## Bi2Pt8Te (P4/mmm), at 4.5 GPa
LDA results
density of states within about 0.4 eV of the Fermi energy: 0.418 states/eV per atom

## HfTiO4 (I-4m2)
PBEsol results
computed smallest valence-to-conduction band gap at the same k-point: 2.460 eV

## molybdenum(IV) selenide, 2D sheet, +1% biaxial strain in its plane
GFN1-xTB (tight binding) results
remark: without LO-TO splitting
top zone-centre optical mode: 298 cm^-1

## ordered GaTe0.25Se0.5S0.25 (P3m1)
PBE+D3(BJ) results
V/N: 25.1 Å³/atom